crystal, space group, system, method, remark, result
GdV6Sn6, #191, -, DFT-r2SCAN, -, G-modulus 77 GPa; modulus of elasticity 180 GPa
Cu2ZnGeSeS3, #8, -, DFT-HSE06, -, V/N 19.6 Å^3/atom
AlVO4 (aluminum orthovanadate), #152, -, DFT-r2SCAN, -, mass per unit volume 2.53 g/cc; E_compound − E_competing phases 32 meV/atom; atomisation energy per atom 6.10 eV atom⁻¹
Ba6Y2Fe4O15, #13, -, r²SCAN+U, -, net magnetic moment μ 0.00 μ_B/atom
KDySe4(001), #125, -, r²SCAN+rVV10, 4f levels left out, VBM depth below vacuum 1.28 eV
pyrite-type zinc diselenide, #205, -, DFT-r2SCAN, -, mass per unit volume 5.91 g/cc; E_compound − E_competing phases 135 meV/atom; atomisation energy per atom 2.61 eV atom⁻¹
Sr2PBr, R-3m, -, r²SCAN+rVV10, -, theoretical band gap 1.76 eV
fingerite (Cu11V6O26), -, -, Boltzmann equation in r²SCAN+U, without scattering by spins, ratio of the largest to the smallest principal lattice thermal conductivity at 300 K in r2SCAN with a Hubbard U correction 1.7; smallest principal value of the r2SCAN+U lattice thermal conductivity tensor at 300 K 1.45 W/(m K); Tr(κ_ph)/3 at 300 K from the phonon Boltzmann equation at the r2SCAN+U level 1.97 W/(m K)
Y6Co2In, #71, -, DFT-r2SCAN, -, V/N 25.8 Å^3/atom
Mg2ZnO3, #71, temperature: 300, Boltzmann equation in r²SCAN, -, "average κ_L (r2SCAN, 300 K) 17.17 W/(m K); minimum principal component of κ_ph(300 K) from the BTE at the r²SCAN level 15.65 W/(m K); average phonon linewidth-to-frequency ratio at 300 K from the Boltzmann transport equation with r2SCAN 1.89 %; relative coherence contribution to the lattice thermal conductivity at 300 K (BTE, r2SCAN) 3.09 %"
HfV2O7, Pa-3, -, r²SCAN+U, -, theoretical Kane energy parameter of the lowest vertical band-to-band transition 0.00 eV; theoretical offset of the absorption edge above E_g 0.12 eV; Δn(589 nm) 0.000; refractive index at 589 nm 2.19
Al8BiAs7, #216, -, DD-RSH-CAM with spin-orbit coupling, -, theoretical band gap 1.09 eV